First-principles data

| Crystal | Space group | expt. | Functional | Remark | Formation energy per atom [eV per atom] |
|---|---|---|---|---|---|
| InGa3O6 | R32 | - | PBE+D3(BJ) | doubtful: it includes the strain energy of another functional's geometry | -1.77 |
| LiAgTa2O6 | R32 | - | GGA-PBEsol | - | -2.40 |
| aluminum orthoarsenate | #82 | AlAsO4 (P3121): formation enthalpy = -1431.1 kJ/mol (298.15 K) | vdW-DF-C09 | - | -1.86 |
| Bi2CoAlO6 | R3 | - | vdW-DF-C09 | doubtful: it includes the strain energy of another functional's geometry | -1.78 |